DFT results

With LDA, we obtain for a neutral S-on-Se antisite defect in GaAlSeS (space group P3m1) (36-atom supercell, elemental reference states) (remark: doubtful: it includes the strain energy of another functional's geometry) a formation enthalpy of -0.41 eV.
Calculations on a neutral Zr-on-Bi antisite defect in Zr6TiBi2 (space group P31m) (27-atom supercell, elemental reference states) with SCAN (remark: doubtful: it includes the strain energy of another functional's geometry) yield a formation enthalpy of 2.59 eV.
With AM05, we obtain for a neutral Co-on-In antisite defect (7-fold site) in Co3In7 (space group Im-3m) (In-rich limit, 40-atom supercell) (remark: doubtful: it includes the strain energy of another functional's geometry) a formation enthalpy of 1.40 eV.
Calculations on a neutral Se-on-Te antisite defect (site 2 of 2) in Pt2S2SeTe (space group Cm) (36-atom supercell, elemental reference states) with N12 (remark: doubtful: it includes the strain energy of another functional's geometry) yield a formation enthalpy of -0.08 eV.
Calculations on a neutral Mo monovacancy (site 2 of 2) in Ta3Mo2 (space group P4/mmm) (Ta-rich limit, 40-atom supercell) with r²SCAN+D3(BJ) yield a formation enthalpy of 3.14 eV.
With r2SCAN, we obtain for a neutral Cd monovacancy in CdHgZn2S4 (space group I-4) (32-atom supercell, elemental reference states) a formation enthalpy of 4.12 eV.
With LDA, we obtain for a neutral N monovacancy (site 2 of 2) in Ti8C2N3 (space group C2/m) (26-atom supercell, elemental reference states) (remark: doubtful: it includes the strain energy of another functional's geometry) a formation enthalpy of 5.66 eV.
Calculations on a neutral In monovacancy (next to 1 As, 2 P and 1 Sb) in In8P6AsSb (space group Amm2) (32-atom supercell, elemental reference states) with PBEsol+D3 (remark: doubtful: it includes the strain energy of another functional's geometry) yield a formation enthalpy of 2.37 eV.
With PBEsol, we obtain for a neutral O monovacancy (site 6 of 6) in LiFeO3 (space group P1) (30-atom supercell, elemental reference states) (remark: not the ground state) a formation enthalpy of 1.49 eV.
With HSE06, we obtain for a neutral Au vacancy in AuCu3 (space group Pmmm) (32-atom cell, Au-rich) (remark: doubtful: it includes the strain energy of another functional's geometry) a formation enthalpy of 1.09 eV.
With SevenNet-0 (machine-learned potential), we obtain for a neutral vanadium interstitial in TiVSn2S8 (space group C2/m) (24-atom supercell, elemental reference states) a formation enthalpy of -0.88 eV.
With MACE-MPA-0 (machine-learned potential), we obtain for a neutral Ta-on-Zn antisite defect in Ti2TaZn6 (space group P6/mmm) (27-atom supercell, elemental reference states) a formation enthalpy of 0.91 eV.
Calculations on a neutral Sc monovacancy in MgZn2-type ScTc2 (Sc-rich limit, 36-atom supercell) with r²SCAN+SOC (remark: doubtful: it includes the strain energy of another functional's geometry) yield a formation enthalpy of 4.43 eV.
With SOGGA, we obtain for a neutral Ga vacancy (site 2 of 3) in InGa3Al3N7 (space group R3m) (42-atom cell, from the pure elements) (remark: doubtful: it includes the strain energy of another functional's geometry) a formation enthalpy of 7.69 eV.
Calculations on a neutral Ru monovacancy (site 1 of 2) in Ca2Ru2O7 (space group Imma) (44-atom supercell, elemental reference states) with PBEsol (remark: doubtful) yield a formation enthalpy of 7.27 eV.
With GAM, we obtain for a neutral O interstitial defect in Ca3Mg3In8 (space group C2/m) (28-atom supercell, elemental reference states) (remark: doubtful: it includes the strain energy of another functional's geometry) a formation enthalpy of -3.35 eV.
With PET-OMat-S (machine-learned potential), we obtain for a neutral Cd interstitial in CdPd3O4 (space group Pm-3n) (32-atom supercell, elemental reference states) a formation enthalpy of 3.92 eV.
With PBEsol, we obtain for a neutral O interstitial defect in Hf2MoPt (space group P4/mmm) (32-atom supercell, elemental reference states) a formation enthalpy of -1.54 eV.
With TM, we obtain for a neutral Rh monovacancy in V6RhCu (space group Pm-3) (32-atom supercell, elemental reference states) (remark: doubtful: it includes the strain energy of another functional's geometry) a formation enthalpy of 4.62 eV.
With r²SCAN+rVV10, we obtain for a neutral In-on-Ir antisite defect in Ir2Ni4In2C (space group P4/mmm) (36-atom supercell, elemental reference states) a formation enthalpy of 1.45 eV.
With LDA, we obtain for a neutral Hf monovacancy in In2HfSe3 (space group P21/m) (48-atom supercell, elemental reference states) (remark: doubtful: it includes the strain energy of another functional's geometry) a formation enthalpy of 4.17 eV.
With mBEEF, we obtain for a neutral Hf vacancy in HfTi2Ge2 (space group P4/mbm) (30-atom cell, from the pure elements) (remark: doubtful: it includes the strain energy of another functional's geometry) a formation enthalpy of 3.16 eV.
Calculations on a neutral Ba-on-Cu antisite defect in Ba2CuO2F2 (space group I4/mmm) (35-atom supercell, elemental reference states) with SevenNet-l3i5 (machine-learned potential) yield a formation enthalpy of -0.30 eV.
Calculations on a neutral Se monovacancy in a sheet of Hf3Se2 (Hf-rich limit, 20-atom supercell) with MACE-MPA-0 (machine-learned potential) yield a formation enthalpy of 1.39 eV.
Calculations on a neutral N interstitial in Ti4SnN2O (space group P-6m2) (32-atom cell, from the pure elements) with HSE06 (remark: doubtful: it includes the strain energy of another functional's geometry) yield a formation enthalpy of 1.17 eV.
With HSE06, we obtain for a neutral N interstitial defect in MnIr8 (space group I4/mmm) (Mn-rich limit, 27-atom supercell) (remark: doubtful: it includes the strain energy of another functional's geometry) a formation enthalpy of 3.14 eV.
Calculations on a neutral Hf vacancy in Hf2AlN (space group R-3m) (28-atom cell, from the pure elements) with r2SCAN yield a formation enthalpy of 2.40 eV.
Calculations on a neutral Ga monovacancy (8-fold site) in Sr2MgPt4Ga3 (space group P-4m2) (40-atom supercell, elemental reference states) with HSE06 (remark: doubtful: it includes the strain energy of another functional's geometry) yield a formation enthalpy of 1.77 eV.
With r²SCAN+SOC, we obtain for a neutral Nb vacancy (site 2 of 3) in Hf3Nb3TiC7 (space group Cm) (42-atom cell, from the pure elements) (remark: doubtful: it includes the strain energy of another functional's geometry) a formation enthalpy of 6.24 eV.
With r2SCAN, we obtain for a neutral Mn monovacancy in HMnNiO3 (space group Cmc21) (24-atom supercell, elemental reference states) a formation enthalpy of 6.22 eV.
Calculations on a neutral Se-on-S antisite defect (site 2 of 3) in Cd6S5Se (space group C222) (24-atom supercell, elemental reference states) with PBEsol yield a formation enthalpy of 0.18 eV.
Calculations on a neutral Ar interstitial defect in Sc8CS4 (space group R-3m) (26-atom supercell, elemental reference states) with HSE06 (remark: doubtful: it includes the strain energy of another functional's geometry) yield a formation enthalpy of 4.51 eV.